SnSi2Ge3 [I-4m2, #119] / GW (G0W0 from PBEsol) / calculated VBM–CBM gap: 0.62 eV